compound & symmetry & case & functional & remark & valence band maximum below the vacuum level [eV] \\
\hline
Cl$_{2}$Cs$_{2}$F$_{4}$Ti & #12 & (010) slab, 10.3 Å slab & r2SCAN & - & 7.4 \\
ClCsO$_{3}$ & #160 & (11$\bar{2}$0) slab, 9.5 Å slab & LDA & - & 6.6 \\
SrS2O6 & R3 & sheet, 3 layers & N12-SX & - & 9.1 \\
Na4UO5 & I4/m & (001) surface, 6.9 Å film & PBEsol & - & 4.0 \\
Mo$_{2}$S$_{3}$Se$_{3}$Ti & #8 & nanosheet, thickness of 2 layers & rMS-RPBEl & doubtful & 5.7 \\
SnGe2SeTe2 & Cm & (010) surface, 6.3 Å film & HSE03 & - & 4.7 \\
Cl$_{4}$Sr & #2 & (100) slab, 5.1 Å slab & TASK & - & 8.0 \\
Cu2SnS2Se & Cmc21 & (110) surface, 11.6 Å film & N12-SX & - & 5.2 \\
CMgN$_{2}$ & #166 & (11$\bar{2}$0) slab, 4.9 Å slab & LDA & - & 5.4 \\
BaSe$_{2}$Zn & #84 & (101) slab, 12.8 Å slab & LDA & - & 5.2 \\
CdS$_{2}$SeZn$_{2}$ & #160 & (11$\bar{2}$0) slab, 5.9 Å slab & HSE06 & - & 6.5 \\
AlBaInTe$_{4}$ & #125 & (100) slab, 12.8 Å slab & r2SCAN & - & 5.7 \\
Cs$_{2}$SnTe$_{4}$Zn & #121 & (100) slab, 13.5 Å slab & LDA & - & 5.3 \\
Lu$_{2}$O$_{7}$Zr$_{2}$ & #12 & (110) slab, 10.9 Å slab & HSE06 & - & 7.5 \\
ordered InAs$_{0.4}$Sb$_{0.6}$ & #8 & (010) slab, 6.7 Å slab & r2SCAN & - & 4.9 \\
As$_{2}$BaMnO$_{8}$ & #12 & (110) slab, 8.9 Å slab & PBEsol & not the ground state & 5.9 \\